Q: What does LDA give for the (110) facet of orthorhombic Ni3Sn2Sb (Cmcm, #63) (17.7 Å film)?
A: The electron work function is 4.74 eV.

Q: What does PBEsol give for the (100) surface of MgZr3N4 (I4/mmm) (11.3 Å film)?
A: The E_surf is 1.54 J/m².

Q: What does r2SCAN give for rhombohedral BaMnS2O8 (R-3, #148)?
A: The largest on-site spin moment is 4.465 μB.

Task: estimate the PET-OMat-S (machine-learned potential) result for PtIrGeSi3 (Cm).
Answer: volume per atom 16.5 Å3/atom

In experiments on bulk AgGaP2Se6 (α, orthorhombic, Pbca), the band gap is 2.6 eV.
Task: estimate the HSE12 result for a 2D slab of trigonal AgGaP2Se6 (P-31c, #163) (2 layers).
Answer: calculated energy band gap 2.02 eV

Task: estimate the PBEsol result for the (0001) surface of Pu2O3 (P-3m1) (11.7 Å film).
Answer: mean distance to the closest neighbouring atom 2.318 Å, film thickness measured between the outermost atomic centers 10.01 Å and minimum nearest-neighbour distance 2.253 Å

Task: estimate the optB88-vdW result for the (11-20) surface of Al4NP3 (R3m) (3.7 Å film).
Answer: electron affinity (EA) 3.69 eV

Q: What does rev-vdW-DF2 give for monoclinic Ga4TeSe2S (Pm, #6)?
A: The heat of formation is -0.53 eV per atom.

Task: estimate the HSE06 result for a (001)-oriented slab of Fe2AgS3 (about 11 Å thick, with Te for the outermost S).
Answer: largest on-site spin moment 3.108 μB

Q: What does PBEsol give for cubic Rb3MoSe4 (I-43m, #217)?
A: The volume per atom is 34.1 Å3/atom.

Task: estimate the PBEsol result for MnFe2Ni3 (Amm2).
Answer: mean density of states in a window of roughly ±0.2 eV centred on E_F 1.375 states/eV per atom, spin polarization near the Fermi level -2.52 % and largest on-site spin moment 2.665 μB

Q: What does rVV10 give for monoclinic In2CdGa5Se6S2 (Cm, #8) (far pair) (remark: doubtful: the reference from which the result counts may be unsound)?
A: The defect–defect interaction energy (negative if attractive) is 0.224 eV.